Computed values

* Ba₂AgIn₇ (P-4m2, tetragonal), neutral In vacancy defect (site 3 of 5), supercell size: 30 atoms, reference: pure elements: HSE06 hybrid DFT (remark: doubtful: it includes the strain energy of another functional's geometry) defect formation energy 0.8 eV
* K₂CdN₁₂ (C2/m, monoclinic), neutral K vacancy defect, supercell size: 45 atoms, reference: pure elements: DFT-LDA (remark: doubtful: it includes the strain energy of another functional's geometry) defect formation energy 4.8 eV